PBE0-D4//rev-vdW-DF2 run on solid Pb(C4H10NS)2 (C4H10NS has SMILES CN(C)CC[S-]), molecular crystal, space group P212121, 4 formula units per primitive cell, an ordered model of a disordered crystal (remark: the same calculation in rev-vdW-DF2 missed its lab check on differences between like compounds; melting and decomposition are ignored; this method overstates metal-organics' vapor pressures, on average over tenfold) finished: log10 VP (Pa, 25 °C) = -4.2, log10 VP (Pa, 125 °C) = 1.0, log10 VP (Pa, 175 °C) = 2.7, log10 VP (Pa, 225 °C) = 4.0, solid–vapour equilibrium temperature at 1 Torr = 431 K
HSE06 on r2SCAN geometries run on amorphous InGaZnO4 of low density (5.24 g/cm³), metal atom (of those within 4 Å) whose 1s level changes most at interstitial H (charge +1) (remark: such values missed their lab check; a learned potential made the glass; some sites aren't minima in HSE06; some sites include a lasting rearrangement of the glass) finished: average absolute value of e²qQ/h (C_Q) for ⁷¹Ga at 13 such sites occupied by gallium = 16.4 MHz, smallest absolute ⁷¹Ga NQCC (C_Q) across 13 sites where that atom is Ga = 7.4 MHz, greatest absolute value of e²qQ/h (C_Q) for ⁷¹Ga among 13 such sites occupied by gallium = 29.3 MHz, site-to-site variation (1σ) in the magnitude of the ⁷¹Ga nuclear quadrupole coupling constant C_Q among 13 gallium sites = 6.1 MHz
HSE run on near-interface Si vacancy at nitrided SiO2 on the polar faces of 4H-SiC, 6.4 Å into the 4H-SiC from interface 2, the C face, (000-1), of 4H-SiC against nitrided SiO2, at a site bonded to 4 C (remark: one site in one model; this method missed its lab check) finished: C-13 Fermi-contact coupling constant of the atom with the highest spin density, charge state -1 = 42.4 MHz
r2SCAN+rVV10//rev-vdW-DF2 run on cyclo-C(CH2CH3)(SiI2)CHCHCHCH adsorbed on the Co/Si-terminated CoSi2(110) surface (remark: the same calculation in rev-vdW-DF2 missed its lab check; some starts fell apart, so it may be short-lived) finished: formation energy relative to CH4(g), SiH4(g), HI(g) and H2(g) = 3.84 eV